Computed values

AsH3 on bare θ-phase TaN(0001) terminating in Ta, coverage 1.12 per nm², reacted: split into AsH (on Ta) and 2 × H (on Ta), 2 As-H bonds opened | RPBE (remark: the surface is metastable, as it has a lower form) | shortest interfacial As-Ta bond, adsorbate As to substrate Ta: 2.65 Å